Computed values

## 4H-silicon carbide, F in an interstitial position, polytype 4H, defect charge -1, excl. free-carrier scattering, directional avg.
r2SCAN + T-matrix and Boltzmann transport results
remark: this method missed its lab check on dopants that give free carriers; the defect's scattering is probably a little low
κL at 300 K with 1 × 10¹⁷ defects/cm³: 428 W/(m·K)
lattice thermal conductivity at 300 K for a defect concentration of 1 × 10¹⁸ cm⁻³: 426 W/(m·K)
phononic thermal conductivity at 300 K with 1 × 10¹⁹ defects per cubic centimetre: 404 W/(m·K)
κ_latt(300 K) at a defect concentration of 1×10²⁰ cm⁻³: 297 W/(m·K)
phononic thermal conductivity at 300 K with 1 × 10²¹ defects per cubic centimetre: 137 W/(m·K)

## ZnInGaO4 [R3m], Sb on Zn's site, ordered model, charge +1, no free-carrier scattering, 1e20 defects/cm³
HSE06 (partly with r2SCAN force constants) + T-matrix and Boltzmann transport results
remark: the same calculation in r2SCAN missed its lab check on dopants that give free carriers; the defect's scattering is probably a little low; the real, disordered material conducts heat much less well
κL (⊥ c, 300 K): 14.4 W/(m·K)
phonon thermal conductivity parallel to the c-axis at T = 300 K: 9.38 W/(m·K)